DFT (r2SCAN) run on calcium tin oxide (CaSnO3) (P4/mbm, #127) finished: theoretical band gap = 2.8 eV [observed: CaSnO3 (orthorhombic perovskite): band gap = 4.4 eV]